First-principles data

Formula, Theory, Remark, "ΔE_seg (reference: most stable solute site in bulk Cu, negative = segregation favored) [eV]"
C diffusion along the Σ27 (115)[1-10] symmetric tilt grain boundary in fcc Cu, RPBE, the same calculation in r2SCAN missed its lab check, -0.41